Simulation summary

Formula  Space group  Case  Method  Remark  Result
hexagonal PPtTm  P-6m2  neutral P-on-Pt antisite, supercell size: 24 atoms, reference: pure elements  PET-OMat-S (machine-learned potential)  -  E_f 2.1 eV
monoclinic CdSTe3Zn3  Pm  neutral vacant Zn site (site 3 of 3), cell size N_atoms = 32  r2SCAN meta-GGA  -  average outward displacement of the defect's nearest neighbors -0.125 Å; maximum host-atom displacement 0.172 Å
InNbO4  P2/c  Se substituting for In, 1 in 4  DFT (PBEsol)  doubtful: the result may have an error that comes from the set-up or the analysis  largest atomic spin magnetic moment 0.230 μB
triclinic Br4Rb  P1  Ba atom occupying a Rb lattice site (9-fold site), on 1 of 6 sublattice sites  r2SCAN meta-GGA  -  ΔE_sub -2.3 eV